Computed values

monoclinic BaO6Br2 (space group C2/c, no. 15) by PBE0 => calculated minimum vertical band gap 6.975 eV
ordered SnSe0.5Te0.5, two-dimensional structure by PBEsol => mean nearest-neighbour (NN) spacing 2.791 Å, out-of-plane distance between the outermost atoms 2.916 Å, cell length a 4.341 Å, unit-cell parameter b 4.423 Å, avg. 1NN shell distance (Sn site) 2.846 Å
hexagonal ZrSi2 (space group P6422, no. 181), constrained to the TaSi2 lattice by WC => DOS within ~0.2 eV of EF 0.438 states/eV per atom
triclinic Mg4ZnS4Se (space group P1, no. 1) by PBEsol => volume 22.5 A^3/atom
hexagonal K6AsBi (space group P-6m2, no. 187) by PBEsol => shear modulus (VRH average) 6.03 GPa, Young's modulus E in the Hill approximation 15.64 GPa, elastic stiffness constant C11 22.68 GPa, elastic stiffness constant C12 12.08 GPa, elastic stiffness constant C13 4.07 GPa, elastic stiffness constant C33 28.99 GPa
tetragonal Fe6PtPdNi2 (space group P4mm, no. 99) by HSE06 => net magnetic moment μ 2.07 μ_B/atom
triclinic C20H17ClN2O4 (space group P1, no. 1) by MGGAC (remark: doubtful) => me* 5.69 m_e
rhombohedral ZrS2 (space group R-3m, no. 166) by LDA => calculated minimum vertical band gap 1.293 eV
Eu2MgZnAl6 (space group C222), +3% biaxial strain in the (100) plane, other dimensions held by HISS => net magnetic moment μ 1.41 μ_B/atom
orthorhombic Na2MgIBr3 (space group Immm, no. 71), at a pressure of 1.5 GPa by r²SCAN => volume 30.4 A^3/atom
rhombohedral CdAlSbSe (space group R3m, no. 160) by HSE06 => calculated electronic band gap 1.24 eV
CaIn2Te4 (space group I422) by LDA => directionally averaged hole effective mass (harmonic mean) 0.455 m_e